ZrTi5C6 (space group C2/m), B substituting for C (site 1 of 2), 1 in 18 by PET-MAD-S 1.6 (machine-learned potential) -> substitutional energy 1.30 eV
L12 CrPt₃, Ta_{Cr}, 1 in 8 by DFT-r2SCAN -> substitutional energy -2.21 eV
MnFe₂Co₃ (space group Cmmm, No. 65), (010) facet, 8.0 Å film by DFT (LDA) -> magnetic moment per atom 2.07 μB/atom
hexagonal tungsten carbide (space group P6̄m2, No. 187) by BEEF-vdW -> computed energy band gap 0.00 eV [experimental value: band gap 0 eV (a metal, no gap)]
RbAgS3 (space group C2/c) by PET-OMat-S (machine-learned potential) (remark: without LO-TO splitting) -> highest Γ-point phonon frequency 413 1/cm
Cr₄Ni (space group Fmmm, No. 69) by optB86b-vdW (remark: doubtful: it includes the strain energy of another functional's geometry) -> formation energy 0.04 eV atom⁻¹
Y₅Ru₂Ga (space group Fmmm, No. 69) by DFT (LDA) -> near-Fermi-level density of states (DOS, window half-width ≈ 0.4 eV) 0.806 states/eV per atom
LiSr4Ta3O12 (space group Im-3m) by DFT (LDA) (remark: doubtful: it includes the strain energy of another functional's geometry) -> formation energy -3.27 eV atom⁻¹